Calculated properties

Crystal & Space group & Case & Theory & Result \\
\hline
Pd9GaSn2 & I4mm, no. 107 & neutral Sn vacancy defect (site 2 of 2), 24 atoms per supercell & PBEsol & electronic density of states near the Fermi level (within about 0.4 eV) 0.711 states/eV per atom \\
SrNiCuSi & P-6m2, no. 187 & - & r2SCAN & electronic density of states near the Fermi level (within about 0.4 eV) 0.463 states/eV per atom \\
Ba2Sr2Pd & P4/mmm & - & PBEsol & electronic density of states near the Fermi level (within about 0.4 eV) 0.828 states/eV per atom \\
Sc6PtSn2 & P31m & Cd substituting for Sn, 1 in 12 & PBEsol & electronic density of states near the Fermi level (within about 0.4 eV) 1.258 states/eV per atom \\
Pd4SiP & Fddd, no. 70 & Pb-on-Si substitution, 1 out of 4 & BEEF-vdW & electronic density of states near the Fermi level (within about 0.4 eV) 0.544 states/eV per atom \\
GaAl2N2As & P1, no. 1 & - & v2-sregTM & electronic density of states near the Fermi level (within about 0.4 eV) 0.056 states/eV per atom \\
Ag9Al2Sn & P4/mmm, no. 123 & neutral Ag vacancy defect (site 3 of 4), 24 atoms per supercell & PBEsol & electronic density of states near the Fermi level (within about 0.4 eV) 0.319 states/eV per atom \\
Co2AlGe & Fm-3m & - & PBEsol & electronic density of states near the Fermi level (within about 0.4 eV) 0.497 states/eV per atom; spin polarization near the Fermi level 16.70 %; highest spin magnetic moment among all atomic sites 0.629 Bohr magnetons \\
NdPt5 & P6/mmm & - & r2SCAN & electronic density of states near the Fermi level (within about 0.4 eV) 1.058 states/eV per atom; spin polarization near the Fermi level 43.14 %; highest spin magnetic moment among all atomic sites 3.286 Bohr magnetons \\
MgPtTe & F-43m, no. 216 & Se-on-Te substitution, 1 out of 8 & PBEsol & electronic density of states near the Fermi level (within about 0.4 eV) 0.195 states/eV per atom \\
AgCuAl3 & P-3m1, no. 164 & In-on-Ag substitution, 1 out of 8 & r2SCAN+SOC & electronic density of states near the Fermi level (within about 0.4 eV) 0.294 states/eV per atom \\
Y2Ir4NiGa3 & C222, no. 21 & Au-on-Ir substitution (site 1 of 3), 1 out of 12 & r2SCAN & electronic density of states near the Fermi level (within about 0.4 eV) 0.589 states/eV per atom \\
La2Au4Ga3Al & C222, no. 21 & Pd-on-Au substitution (site 2 of 3), 1 out of 12 & HISS & electronic density of states near the Fermi level (within about 0.4 eV) 0.391 states/eV per atom \\
Nb2WMoSi8 & Cmm2, no. 35 & - & WC & electronic density of states near the Fermi level (within about 0.4 eV) 0.266 states/eV per atom \\
ZrTi2Fe2Cu & I4mm & - & r2SCAN & electronic density of states near the Fermi level (within about 0.4 eV) 0.656 states/eV per atom; ΔH_mix relative to Zr3Fe2Cu (P4/mmm) and Ti3Fe2Cu (P4/mmm) 35.39 meV/atom \\
ScNiSn & P-62m & - & HSEsol & electronic density of states near the Fermi level (within about 0.4 eV) 0.279 states/eV per atom \\